First-principles data

With r2SCANh, we obtain for monoclinic Cs4Si2As3P [Cm, #8] an excess enthalpy over a mechanical mixture of Ibam Cs2SiP2 and Ibam Cs2SiAs2 of 0.956 meV/atom.
With r2SCANh, we obtain for orthorhombic Cs2SiAsP [Ima2, #46] an excess enthalpy over a mechanical mixture of Ibam Cs2SiP2 and Ibam Cs2SiAs2 of 2.294 meV/atom.